Computed values

orthorhombic Ge$_2$B$_2$As$_4$O$_{13}$ [Pba2] | HSE (remark: without LO-TO splitting) | highest optical phonon frequency at Γ 1436 cm^-1